ordered Hg0.5Zn0.5Se (Cm) (at 1 GPa) was studied in PBEsol (remark: without LO-TO splitting), where its highest optical phonon frequency at Γ equals 222 cm^-1.
MgHfPtZn (F-43m) (+1.5% biaxial strain in the (001) plane) was studied in HSE12s (remark: without LO-TO splitting), where its highest optical phonon frequency at Γ equals 276 cm^-1.
Within PBEsol, RbNa2P (R-3m) (remark: without LO-TO splitting) is found to have a highest optical phonon frequency at Γ of 219 cm^-1.
Within r2SCAN, BaMgGeSe4 (P4/nbm) (remark: without LO-TO splitting) is found to have a highest optical phonon frequency at Γ of 340 cm^-1.
WAlO4 (C2/m) was studied in r2SCAN (remark: without LO-TO splitting), where its highest optical phonon frequency at Γ equals 895 cm^-1.
Within PET-MAD-S 1.6 (machine-learned potential), Cu2PbS2Se (Imm2) (remark: without LO-TO splitting) is found to have a highest optical phonon frequency at Γ of 295 cm^-1.
Zr2VIn3 (R-3m) (on the lattice of Zr2VAl3) was studied in r2SCAN (remark: without LO-TO splitting), where its highest optical phonon frequency at Γ equals 420 cm^-1.
Within PBEsol, NaAlS2 (R3m) (remark: without LO-TO splitting) is found to have a highest optical phonon frequency at Γ of 444 cm^-1.
NaC2N2Br (C2/m) was studied in PET-MAD-S 1.6 (machine-learned potential) (remark: without LO-TO splitting), where its highest optical phonon frequency at Γ equals 2192 cm^-1.
CuNb2S5O (P1) was studied in r2SCAN (remark: without LO-TO splitting), where its highest optical phonon frequency at Γ equals 665 cm^-1.
Within PET-OMat-S (machine-learned potential), La2FeNiO6 (R-3) (remark: without LO-TO splitting) is found to have a highest optical phonon frequency at Γ of 593 cm^-1.
Sn5GeSi3C3 (Cm) (+2% biaxial strain in the (010) plane, other dimensions held) was studied in CHGNet 0.3.0 (machine-learned potential) (remark: without LO-TO splitting), where its highest optical phonon frequency at Γ equals 523 cm^-1.
Within HSE06, Zr2MoPt (Fm-3m) (remark: without LO-TO splitting) is found to have a highest optical phonon frequency at Γ of 211 cm^-1.
Within PET-OMAD-S (machine-learned potential), RbCsMgBrCl3 (I4mm) (+1% biaxial strain in the (001) plane) (remark: without LO-TO splitting) is found to have a highest optical phonon frequency at Γ of 270 cm^-1.
Ti2Ru3Al (P4/mmm) (+3.6% biaxial strain in the (001) plane, other dimensions held) was studied in PBEsol (remark: without LO-TO splitting), where its highest optical phonon frequency at Γ equals 347 cm^-1.
Within PBEsol, MgSnPAs (I212121) (remark: without LO-TO splitting) is found to have a highest optical phonon frequency at Γ of 337 cm^-1.